## stepped Si(001)-(2×1) with rebonded SB steps, Cl-terminated except at the reaction site, reaction CH3* + H* → CH4(g) (recombinative desorption) at two neighbouring rebonded atoms at a step's foot (Si-CH3 and Si-H), 4.73 nm² surface cell
r2SCAN+rVV10 results
remark: this method missed its lab check on barriers; a state with two lone dangling bonds may have a lower, spin-polarized form
activation energy: 3.01 eV
backward barrier from the adsorbed products: 0.97 eV

## α-cristobalite SiO2(101) with 4.9 Q3 silanols per nm², etch step (*CH2)(*O)2SiF + H2O(g) → (*O)2SiF(OH) + *CH3 (H2O breaking the Si-C back bond; CH2 in place of one of the site's O neighbours), 1.63 nm² surface cell
RPBE//r2SCAN+rVV10 results
remark: r2SCAN+rVV10 missed its lab check on barriers
barrier height measured from the adsorbed state: 2.83 eV
transition-state energy vs. reactants at infinite separation: 2.54 eV
backward reaction barrier: 1.80 eV